Computed values

Zn5Au6Mg in C2/m
functional: r²SCAN
cell parameter a: 7.864 Å
lattice parameter b: 13.21 Å
unit-cell edge length c: 4.456 Å

Au7Ag2In2 in C2/m
functional: r²SCAN
cell parameter a: 9.191 Å
lattice parameter b: 9.812 Å
unit-cell edge length c: 5.344 Å

TiS2I2 in P-1
functional: HSE06+D3
cell parameter a: 6.883 Å
lattice parameter b: 6.896 Å
unit-cell edge length c: 7.799 Å
calculated density: 4.209 g/cm^3
average nearest-neighbor distance: 2.420 Å
average interlayer distance d: 6.898 Å

Y5La3S8 in R-3m
functional: r²SCAN
cell parameter a: 7.975 Å
unit-cell edge length c: 19.80 Å

ZnY6Te3S2 in C2/m
functional: r²SCAN
cell parameter a: 7.163 Å
lattice parameter b: 12.38 Å
unit-cell edge length c: 7.412 Å

Al6Ga2Ag3 in R-3m, Pb_Al defect (next to 9 Al and 3 Ga), site fraction 1/24
functional: r²SCAN
cell parameter a: 2.950 Å
unit-cell edge length c: 73.86 Å
average distance from the dopant site to its 12 nearest neighbors: 2.990 Å
change in cell volume per atom: 2.643 %

SnZnAg2STe3 in Cm, As_Te defect (site 2 of 2), site fraction 1/12
functional: r²SCAN
cell parameter a: 8.334 Å
lattice parameter b: 8.662 Å
unit-cell edge length c: 7.657 Å
average distance from the dopant site to its 4 nearest neighbors: 2.530 Å
change in cell volume per atom: -1.793 %

PtTl2Cl6 in Fm-3m, Te_Cl defect, site fraction 1/24
functional: r²SCAN
cell parameter a: 9.898 Å
average distance from the dopant site to its nearest neighbor: 2.588 Å
change in cell volume per atom: 1.601 %